{"compound": "hydroxylated α-quartz SiO₂(0001) (9.7 geminal OH/nm²)", "system": "surface O atom (bonded to H and Si, and to B of the adsorbate; donating an H bond to O; 0.1 Å below the adsorbate-free surface's top heavy atom) beside intact adsorbed BF3, coverage = 0.70/nm2", "method": "PBEsol ΔSCF on r2SCAN+rVV10 geometries", "remark": "its lab check passed, but had no case like this", "binding energy E_b of the oxygen 1s level with respect to the vacuum level of the surface without adsorbates (calibrated to one measured line) [eV]": 539.40, "O 1s core-level shift with respect to the substrate line [eV]": 1.42}